Task: estimate the r2SCAN result for ordered Ba0.5Sr1.5Sn (Pmc21, No. 26).
Answer: hole mass (along a) 0.17 m_e, hole mass (along c) 0.88 m_e and hole mass (along b) 2.8 m_e

Task: estimate the r2SCAN+rVV10 result for RbC6HO4Cl2·2H2O (P21/c).
Answer: hole mass (along b) 5.4 m_e and hole mass (at 28° from [101]) 8.3 m_e

Task: estimate the r2SCAN result for Cu2ZnZrS4 (I-42m).
Answer: hole mass (in the ab plane) 2.3 m_e and hole mass (along c) 5.2 m_e

Task: estimate the r2SCAN+rVV10 result for ZnGaAlTe4 (I-4, No. 82).
Answer: hole mass (in the ab plane) 0.50 m_e and hole mass (along c) 0.60 m_e